Ni2In5 (C2/m) was studied in DFT-HSE06, where its calculated E_gap equals 0.00 eV.
NiFe2Se4 (C2/m, no. 12) (-2.25% biaxial strain in the (001) plane) was studied in PET-OMat-S (machine-learned potential), where its E(ε) − E(0) equals 8.718 meV/atom and its average of the two in-plane principal stresses (tension taken as positive) equals -3.740 GPa.
Within DFT-HSE06, Sc3Pd2In4 (P-6, no. 174) is found to have an average volume per atom of 20.4 Å³ per atom.
Within PET-OMat-S (machine-learned potential), Ir3Ni3Ge2Si2 (Cm, no. 8) is found to have a lowest ω_opt(Γ) (< 0 if imaginary) of 51.67 cm-1.
CdZn5 (P-62m, no. 189) was studied in DFT-HSE06 (remark: doubtful: it includes the strain energy of another functional's geometry), where its ΔHf equals 0.07 eV atom⁻¹.
IrGeTe4 (P2/m, no. 10) was studied in rVV10, where its lowest ω_opt(Γ) (< 0 if imaginary) equals 73.69 cm-1.
NbAu (Pnma) was studied in vdW-DF-cx, where its density of states within about 0.4 eV of the Fermi energy equals 0.826 states/eV per atom.
Within DFT-HSE06, Ru4Pt2NiAl7 (C2/m, no. 12) (remark: doubtful: it includes the strain energy of another functional's geometry) is found to have a ΔHf of -1.04 eV atom⁻¹.